First-principles data

Ti4PdPt3Si4 (P-43m) by r2SCAN => direction-averaged hole mass mh (harmonic mean) 0.741 m₀